Computed values

MoNb2TiN4 (No. 156) (-0.5% biaxial strain in the (11-20) plane) was studied in r2SCAN meta-GGA, where its out-of-plane strain ε⊥ for the (11-20) orientation equals 0.356 %. HgSiN2 (P3m1) (+2.4% biaxial strain in the (11-20) plane) was studied in DFT (PBE), where its out-of-plane strain ε⊥ for the (11-20) orientation equals -1.871 %.